Simulation summary

Formula  System  Method  Remark  Initial-state O 1s binding energy relative to the average for oxygen in the defect-free film [eV]  Defect-induced initial-state shift in the O 1s binding energy of the same atom [eV]
low-density a-InGaZnO₄ model with ρ = 5.24 g·cm⁻³  O atom (neighbours Ga at 1.80 Å (which has 4 O), Zn at 1.93 Å (4 O), Zn at 1.93 Å (4 O); 2.57 Å from the defect) at an O vacancy holding one H (charge +1; as H on metal; the missing O was bonded to 1 Ga and 2 Zn; nearest metals Ga at 1.6 Å, Zn at 2.0 Å, Zn at 2.1 Å, Zn at 3.4 Å and Ga at 3.6 Å)  r2SCAN meta-GGA  not checked against measurements; a learned potential made the glass; without the cell's charged background, about 0.2 eV higher per unit of positive charge; with the core hole its sign may differ  0.09  0.45